First-principles data

Compound & Space group & Case & Theory & Cell volume per atom [Å3/atom] \\
\hline
Fe15Co & Pm-3m, cubic & uniaxial [001] strain of +2% & MACE-MPA-0 (machine-learned potential) & 12 \\
InGaAlP3 & P3m1, trigonal & +2% biaxial strain parallel to (10-10) & PBEsol & 22 \\